Calculated properties

MgSe (100) [Fm-3m] grown on Li3Sb (110) [Fm-3m] by r2SCAN+rVV10 -> work of separation 0.492 J/m², shortest distance across 2.75 Å, interface dipole -0.431 eV
NiSb2 (101) [Pnnm] grown on RuGa2 (010) [Fddd] by r2SCAN+rVV10 -> shortest distance across 2.32 Å, interface dipole -0.325 eV
InAlTe3 in Cc, #9 by HSE06 with spin-orbit coupling where it matters, at 300 K -> density-of-states mass of the electrons in HSE06 0.54 mₑ
Te (10-10) [P3_121]/WSe2 (0001) [P6_3/mmc] interface by r2SCAN+rVV10 with HSE06 band edges -> valence offset (film less substrate) 0.486 eV, conduction offset (film less substrate) -0.518 eV
NiSi (001) [Pnma] grown on Na3P (0001) [P6_3/mmc] by r2SCAN+rVV10 (remark: this method failed a lab check: work of separation) -> work of separation 1.04 J/m²
MgAg (110) [Pm-3m] grown on BaTiO3 (110) [P4mm] by r2SCAN+rVV10 (remark: this method failed a lab check: work of separation) -> work of separation 1.48 J/m²
SrMg2Bi2 (0001) [P-3m1]/Xe (111) [Fm-3m] interface, lattice match 2 by r2SCAN+rVV10 with HSE06 band edges -> valence offset (film less substrate) 4.41 eV, conduction offset (film less substrate) -2.00 eV
Ta8Sn in I4/mmm, #139 by r²SCAN -> density 15.68 g/cm³, energy above competing phases 60 meV/atom, cohesive energy 7.45 eV/atom, states at Fermi level 0.96 per eV per atom
CaS (100) [Fm-3m]/CuInSe2 (101) [I-42d] interface, lattice match 2 by r2SCAN+rVV10 with HSE06 band edges -> valence offset (film less substrate) -0.647 eV, conduction offset (film less substrate) 2.01 eV
Fm-3m Na2O(110) on I41/a CaMoO4(001), fit 3 by r2SCAN+rVV10 with HSE06 band edges -> valence offset (film less substrate) 2.32 eV, conduction offset (film less substrate) 1.09 eV
TiAl3 (112) [I4/mmm] deposited on KTbS2 (10-14) [R-3m] by r2SCAN+rVV10 with HSE06 band edges (remark: this method failed a lab check: a barrier's change between two metals on one substrate; 4f levels left out) -> electron barrier 0.659 eV, hole barrier 2.48 eV
Cu (111) [Fm-3m] grown on InN (10-10) [P6_3mc] by r2SCAN+rVV10 -> shortest distance across 1.98 Å, interface dipole 0.212 eV